{"compound": "brookite titanium dioxide", "space_group": "Pbca, No. 61", "method": "r2SCAN", "remark": "doubtful: it includes the strain energy of another functional's geometry", "relative energy (anatase structure taken as zero) [meV atom⁻¹]": 4.75}